When orthorhombic HfSi in Pnma, No. 62 (Si excess of 0.2 at.%) is calculated with PBEsol + dilute-defect thermodynamics (remark: the same calculation in r2SCAN missed its lab check on diffusion in compounds; a lower path may exist), the Q_eff (Hf vacancy, ∥ c, 300 °C), formation plus migration is 4.92 eV, the Arrhenius activation energy of Dc for the Si antisite-vacancy pair at 300 °C, including defect formation and migration is 3.86 eV, the effective diffusion activation energy parallel to c at 300 °C, divacancy mechanism, including formation and migration terms is 6.17 eV and the effective diffusion activation energy, interstitial Hf, c direction, 300 °C, including formation and migration contributions is 10.87 eV.